Relaxed structures from a DFT study of these cases:
- an N dangling bond (backed by two Si) with O in place of the N near the interface of nitrided SiO2 on Si(110)
- an N dangling bond (backed by two Si) near the interface of nitrided SiO2 on Si(110)

They can include metastable forms and reference structures, such as a clean host or a free molecule. Learned potentials proposed many of the starting structures, and made any amorphous part.

A periodic cell (H3N7O69Si155), relaxed in HSE06:
234
Lattice="10.8886 0 0 0 11.5491 0 -0.726 -0.4287 31.4864" pbc="T T T"
Si 1.333 7.791 0.541
Si 2.527 5.654 0.697
Si 7.745 1.773 0.879
Si 7.965 5.53 0.946
Si 6.682 7.509 0.937
Si 2.824 9.547 0.882
Si 6.537 11.34 0.937
Si 7.972 9.465 1.049
Si 1.287 11.377 0.951
Si 2.383 1.934 1.073
Si 1.063 3.875 1.085
Si 6.514 3.709 1.172
Si 10.791 7.628 2.605
Si 9.322 1.783 2.7
Si 3.829 5.721 2.739
Si 9.358 5.729 2.82
Si 10.6 3.757 2.936
Si 5.303 7.548 2.851
Si 3.961 9.482 2.903
Si 9.381 9.516 2.906
Si 5.22 11.432 2.881
Si 10.759 11.44 2.86
Si 3.799 1.783 2.958
Si 5.107 3.751 2.985
Si 7.981 1.813 4.673
Si 2.49 5.68 4.686
Si 7.983 5.692 4.748
Si 1.139 7.597 4.652
Si 1.15 3.736 4.789
Si 6.619 3.754 4.776
Si 6.62 7.589 4.785
Si 2.514 9.498 4.754
Si 7.985 9.51 4.799
Si 1.157 11.428 4.816
Si 6.629 11.445 4.76
Si 2.49 1.802 4.871
Si 9.321 1.818 6.632
Si 3.875 5.665 6.618
Si 10.682 7.593 6.618
Si 3.903 1.817 6.736
Si 5.259 3.749 6.692
Si 10.683 3.742 6.696
Si 9.329 5.667 6.678
Si 5.237 7.589 6.68
Si 3.881 9.513 6.674
Si 9.318 9.509 6.723
Si 5.254 11.433 6.686
Si 10.67 11.433 6.71
Si 1.16 -0.109 8.615
Si 6.602 -0.115 8.621
Si 2.528 1.812 8.643
Si 7.961 1.812 8.569
Si 1.166 3.736 8.599
Si 6.609 3.744 8.607
Si 2.52 5.665 8.552
Si 7.969 5.669 8.605
Si 1.158 7.589 8.555
Si 6.597 7.584 8.604
Si 2.516 9.515 8.591
Si 7.957 9.507 8.637
Si -0.2 -0.113 10.531
Si 9.33 1.809 10.493
Si -0.197 3.735 10.509
Si 5.237 3.741 10.512
Si 3.872 5.664 10.483
Si 9.333 5.665 10.529
Si -0.195 7.591 10.502
Si 5.23 7.589 10.513
Si 3.872 9.512 10.515
Si 5.238 -0.117 10.552
Si 3.885 1.81 10.564
Si 9.328 9.511 10.552
Si 7.955 1.801 12.406
Si 1.161 3.727 12.425
Si 6.608 3.73 12.413
Si 2.515 5.665 12.405
Si 7.955 5.67 12.447
Si 1.155 7.592 12.438
Si 6.599 7.596 12.425
Si 2.523 9.516 12.443
Si 1.16 -0.113 12.453
Si 6.601 -0.116 12.483
Si 2.528 1.799 12.49
Si 7.966 9.511 12.479
Si 9.286 1.781 14.337
Si -0.271 3.72 14.284
Si 5.226 3.714 14.305
Si 3.918 5.662 14.291
Si 5.256 7.608 14.347
Si 3.91 9.541 14.349
Si -0.216 -0.115 14.358
Si 3.884 1.78 14.432
Si 9.309 5.667 14.378
Si -0.211 7.593 14.372
Si 9.327 9.519 14.409
Si 5.293 -0.119 14.461
Si 1.113 3.735 16.139
Si 2.493 5.625 16.134
Si 6.584 3.697 16.195
Si 1.271 7.612 16.203
Si 6.681 7.634 16.225
Si 2.538 9.573 16.242
Si 1.075 -0.129 16.319
Si 2.417 1.812 16.298
Si 7.943 1.792 16.275
Si 7.913 5.646 16.289
Si 8.072 9.519 16.411
Si 6.611 -0.165 16.466
Si 3.921 5.638 17.951
Si 5.206 7.568 17.997
Si 5.218 3.712 18.076
Si -0.17 3.778 18.064
Si 9.434 5.712 18.064
Si 0.005 7.509 18.138
Si 3.735 1.782 18.232
Si 9.316 1.878 18.17
Si 3.781 9.387 18.226
Si -0.266 -0.059 18.301
Si 5.072 -0.099 18.336
Si 9.481 9.384 18.367
O 0.916 3.97 19.301
O 6.314 4.011 19.302
H 8.45 1.946 19.379
O 3.194 5.822 19.416
O 2.745 8.908 19.432
O 5.902 7.481 19.479
O 0.697 0.253 19.595
O 9.065 5.938 19.679
O 8.62 9.039 19.733
N 0.65 7.096 19.752
O 5.607 0.398 19.867
N 3.144 1.412 19.887
Si 1.852 8.073 20.522
Si 1.645 1.05 20.624
Si 10.275 6.345 20.719
Si 4.598 1.287 20.829
Si 1.029 3.917 20.922
Si 5.981 4.037 20.895
Si 3.434 5.681 21.013
O 4.934 2.844 21.099
Si 5.898 7.137 21.051
O 0.89 2.344 21.276
N 5.175 5.546 21.312
Si 8.529 8.467 21.255
O 2.491 4.432 21.435
O 1.106 9.234 21.38
O 7.414 7.324 21.494
N -0.241 4.891 21.591
O 7.31 3.561 21.7
N 2.824 7.165 21.674
O 9.821 7.58 21.677
O 1.99 0.106 21.875
O 5.142 8.287 21.908
O 8.274 9.774 22.145
O 4.657 0.665 22.311
O 8.229 0.915 22.319
Si 1.705 10.216 22.507
Si 7.79 2.43 22.785
Si 3.795 8.116 22.783
O 3.071 9.534 23.044
Si 8.032 11.03 23.108
Si 9.988 4.517 23.155
O 9.159 3.112 23.347
O 8.964 5.665 23.645
Si 5.502 0.758 23.689
O 6.469 2.105 23.73
O 0.668 10.416 23.693
O 6.528 11.049 23.718
O 0.453 4.479 24.057
O 4.205 7.549 24.248
O 9.052 10.85 24.337
O 6.722 6.825 24.538
O 4.412 0.665 24.892
Si -0.351 10.608 24.899
Si 8.139 6.147 24.958
Si 5.303 6.972 25.298
Si 0.898 5.174 25.437
O 0.765 6.806 25.414
O 0.026 0.388 25.747
O 4.787 5.52 25.73
O 9.023 7.282 25.688
H 7.869 5.009 25.844
O -0.232 9.288 25.833
O 2.363 4.626 25.854
Si -0.392 7.712 26.157
Si 4.121 -0.077 26.305
O 4.965 10.119 26.315
O -0.261 4.729 26.477
Si 3.791 4.682 26.648
O 5.522 7.74 26.719
O 2.599 11.048 26.712
O 4.595 3.293 26.886
Si -0.45 0.779 27.24
O 8.954 0.136 27.39
Si 5.603 9.177 27.447
O 4.692 0.819 27.509
O -0.474 2.359 27.499
O 7.127 9.668 27.671
Si -0.218 3.908 27.848
O -0.289 7.458 27.752
Si 4.795 2.283 28.137
O 3.529 5.318 28.117
Si 1.894 10.729 28.156
O 0.601 0.129 28.289
O 1.477 9.183 28.41
Si 8.188 10.655 28.369
O 1.228 4.144 28.508
O 9.569 4.526 28.857
O 4.797 9.22 28.877
O 6.158 2.271 29.006
Si 0.678 7.88 28.971
O 9.325 9.726 29.037
O 3.589 2.66 29.133
Si 2.277 5.2 29.143
O 1.719 6.695 29.274
O 2.951 11.046 29.341
O 7.437 -0.002 29.484
O 8.561 2.402 29.812
Si 7.23 1.523 29.99
Si 3.984 10.022 30.052
Si 9.099 3.854 30.246
N -0.115 8.033 30.511
Si 9.671 9.353 30.563
Si 3.442 3.111 30.668
N 2.62 4.632 30.726
O 8.053 4.82 31.009
O 4.978 10.878 30.994
O 3.126 9.064 31.054
O -0.528 3.547 31.183
H 5.091 7.122 31.211
O -0.55 10.673 31.24
O 4.897 3.361 31.285
O 8.288 8.958 31.27
O 2.728 1.852 31.364

A periodic cell (H3N7O69Si155, charge +1, net moment 1 μB), relaxed in HSE06:
234
Lattice="10.8886 0 0 0 11.5491 0 -0.726 -0.4287 31.4864" pbc="T T T"
Si 1.333 7.792 0.529
Si 2.527 5.655 0.687
Si 7.745 1.774 0.873
Si 7.961 5.533 0.936
Si 6.677 7.511 0.929
Si 2.823 9.548 0.874
Si 6.536 11.344 0.929
Si 1.283 11.377 0.942
Si 7.968 9.465 1.041
Si 2.377 1.935 1.064
Si 1.059 3.88 1.077
Si 6.513 3.709 1.166
Si 10.79 7.629 2.595
Si 9.319 1.785 2.693
Si 3.827 5.723 2.73
Si 9.356 5.732 2.81
Si 5.3 7.55 2.844
Si 10.597 3.757 2.929
Si 3.958 9.486 2.898
Si 9.378 9.517 2.899
Si 5.217 11.434 2.875
Si 10.756 11.44 2.853
Si 3.794 1.786 2.951
Si 5.104 3.75 2.98
Si 1.136 7.6 4.642
Si 7.98 1.813 4.668
Si 2.489 5.679 4.678
Si 7.981 5.692 4.739
Si 2.513 9.497 4.747
Si 1.146 3.739 4.78
Si 6.616 3.756 4.769
Si 6.617 7.593 4.778
Si 7.984 9.51 4.792
Si 1.153 11.431 4.81
Si 6.625 11.448 4.754
Si 2.487 1.801 4.867
Si 9.318 1.821 6.627
Si 3.871 5.669 6.611
Si 10.682 7.591 6.611
Si 3.9 1.821 6.731
Si 5.257 3.748 6.688
Si 10.682 3.74 6.691
Si 9.325 5.67 6.671
Si 5.237 7.587 6.674
Si 3.877 9.516 6.668
Si 9.316 9.513 6.718
Si 5.253 11.432 6.681
Si 10.67 11.431 6.706
Si 2.521 5.662 8.548
Si 1.153 7.593 8.55
Si 1.157 -0.105 8.613
Si 6.598 -0.111 8.617
Si 2.528 1.81 8.641
Si 7.962 1.809 8.566
Si 1.162 3.74 8.594
Si 6.605 3.748 8.602
Si 7.969 5.666 8.601
Si 6.593 7.588 8.6
Si 2.518 9.511 8.588
Si 7.958 9.504 8.634
Si -0.199 -0.117 10.532
Si 9.326 1.813 10.492
Si -0.196 3.732 10.508
Si 5.239 3.737 10.512
Si 3.869 5.667 10.48
Si 9.329 5.668 10.526
Si -0.194 7.587 10.501
Si 5.233 7.584 10.513
Si 3.869 9.515 10.515
Si 5.24 -0.122 10.553
Si 3.882 1.814 10.564
Si 9.324 9.515 10.551
Si 7.957 1.796 12.41
Si 1.159 3.731 12.424
Si 6.605 3.733 12.415
Si 2.517 5.661 12.406
Si 7.958 5.665 12.449
Si 1.153 7.594 12.439
Si 6.598 7.597 12.428
Si 2.525 9.512 12.445
Si 1.157 -0.11 12.455
Si 6.599 -0.114 12.486
Si 2.529 1.796 12.493
Si 7.969 9.506 12.483
Si 9.284 1.783 14.342
Si -0.267 3.715 14.288
Si 5.228 3.71 14.311
Si 3.916 5.664 14.295
Si -0.213 -0.119 14.364
Si 3.88 1.783 14.436
Si 9.307 5.669 14.384
Si -0.206 7.587 14.378
Si 5.26 7.604 14.353
Si 3.91 9.543 14.352
Si 9.326 9.521 14.414
Si 5.295 -0.122 14.466
Si 1.112 3.735 16.146
Si 2.496 5.619 16.141
Si 6.584 3.698 16.2
Si 1.272 7.612 16.21
Si 6.682 7.636 16.232
Si 2.542 9.569 16.246
Si 1.073 -0.129 16.326
Si 2.42 1.805 16.308
Si 7.947 1.788 16.285
Si 7.916 5.641 16.296
Si 8.077 9.515 16.419
Si 6.609 -0.162 16.471
Si 3.92 5.638 17.961
Si 5.211 7.567 18.008
Si 5.228 3.711 18.087
Si -0.166 3.772 18.076
Si 9.435 5.712 18.073
Si 0.012 7.503 18.149
Si 3.733 1.788 18.243
Si 9.316 1.875 18.181
Si 3.777 9.388 18.235
Si -0.263 -0.063 18.312
Si 5.077 -0.101 18.346
Si 9.482 9.381 18.378
O 0.918 3.971 19.307
O 6.321 4.018 19.306
H 8.447 1.937 19.388
O 3.195 5.813 19.422
O 2.744 8.898 19.43
O 5.899 7.489 19.488
O 0.705 0.252 19.596
O 9.067 5.933 19.684
O 8.621 9.031 19.737
N 0.651 7.094 19.758
O 5.612 0.403 19.867
N 3.149 1.408 19.889
Si 1.853 8.071 20.534
Si 1.65 1.048 20.632
Si 10.275 6.342 20.73
Si 4.603 1.289 20.837
Si 1.03 3.916 20.933
Si 5.986 4.04 20.904
Si 3.436 5.679 21.023
O 4.934 2.848 21.091
Si 5.898 7.139 21.063
O 0.893 2.341 21.276
N 5.177 5.547 21.316
Si 8.53 8.466 21.266
O 2.493 4.429 21.441
O 1.109 9.237 21.381
O 7.417 7.321 21.496
N -0.242 4.887 21.595
O 7.312 3.556 21.704
N 2.826 7.163 21.679
O 9.824 7.58 21.682
O 2.002 0.102 21.875
O 5.14 8.289 21.915
O 8.272 9.776 22.146
O 4.662 0.667 22.314
O 8.23 0.913 22.324
Si 1.705 10.216 22.515
Si 7.792 2.428 22.794
Si 3.796 8.115 22.796
O 3.068 9.53 23.053
Si 8.031 11.029 23.117
Si 9.989 4.514 23.164
O 9.161 3.109 23.352
O 8.964 5.664 23.647
Si 5.503 0.759 23.698
O 6.47 2.106 23.735
O 0.661 10.426 23.688
O 6.527 11.048 23.723
O 0.46 4.478 24.054
O 4.206 7.542 24.254
O 9.049 10.845 24.344
O 6.726 6.828 24.538
O 4.409 0.666 24.894
Si -0.35 10.612 24.904
Si 8.142 6.152 24.962
Si 5.308 6.968 25.303
Si 0.904 5.176 25.434
O 0.772 6.808 25.405
O 0.025 0.393 25.747
O 4.797 5.514 25.731
O 9.03 7.29 25.681
O -0.22 9.291 25.834
O 2.368 4.628 25.851
H 7.874 5.017 25.852
Si -0.384 7.714 26.151
Si 4.118 -0.078 26.306
O 4.95 10.111 26.309
O -0.258 4.735 26.472
Si 3.795 4.678 26.645
O 5.524 7.737 26.723
O 2.593 11.059 26.714
O 4.593 3.286 26.882
Si -0.453 0.785 27.24
O 8.951 0.142 27.389
Si 5.599 9.178 27.443
O 4.7 0.811 27.511
O -0.476 2.365 27.498
O -0.28 7.455 27.746
O 7.12 9.678 27.663
Si -0.22 3.914 27.843
Si 4.795 2.278 28.132
O 3.533 5.314 28.116
Si 1.889 10.736 28.157
O 0.594 0.134 28.292
O 1.477 9.189 28.413
Si 8.185 10.658 28.362
O 1.224 4.151 28.507
O 9.566 4.533 28.851
O 4.796 9.224 28.876
O 6.157 2.274 29.006
Si 0.683 7.881 28.965
O 9.319 9.722 29.03
O 3.588 2.654 29.129
Si 2.279 5.204 29.137
O 1.727 6.701 29.278
O 2.946 11.053 29.344
O 7.439 -0.002 29.486
O 8.563 2.406 29.812
Si 7.232 1.524 29.981
Si 3.982 10.028 30.046
Si 9.095 3.862 30.237
N -0.116 8.032 30.505
Si 9.668 9.351 30.553
Si 3.44 3.111 30.661
N 2.62 4.632 30.722
O 8.047 4.825 31.002
O 4.975 10.884 30.991
O 3.13 9.069 31.055
O -0.535 3.561 31.183
H 5.081 7.122 31.208
O -0.557 10.67 31.238
O 4.894 3.36 31.284
O 8.288 8.953 31.268
O 2.727 1.854 31.365
